Calculated properties

YGa₃Cu₄O₈ [C2/m] was studied in SevenNet-l3i5 (machine-learned potential), where its energy of formation equals -1.53 eV/atom.
Within r²SCAN, a neutral Va_Ti center in Lu₂TiO₅ [C2/c] (supercell of 32 atoms) is found to have a net spin moment of the cell of 4 μB and a largest spin moment on one atom of 0.670 μB.
A Sn_Si center in Co₂CuSi₂ [P4/mbm] (1/12 substitution) was studied in AM05, where its density of states within about 0.4 eV of the Fermi level equals 0.364 states/eV per atom.
Within HSE06, AlB₂ [P-3m1] is found to have a density of states within about 0.4 eV of the Fermi level of 0.101 states/eV per atom.
CuHg₂GaTeS₃ [Cm] was studied in HSE06, where its computed band gap equals 0.75 eV.
Hf₃Au₅ [P4/mmm] was studied in r2SCAN-L, where its density of states within about 0.2 eV of the Fermi level equals 0.545 states/eV per atom.
Within LDA, Ta substituting for Zr in ZrWO4 [I41/amd] (1 in 4) (remark: doubtful: it includes the strain energy of another functional's geometry) is found to have a substitution energy of 3.02 eV.
Within r²SCAN, a neutral Oᵢ center in Sr₂AgAuO₄ [C2/m] (supercell of 24 atoms) is found to have a largest shift of a host atom of 1.196 Å.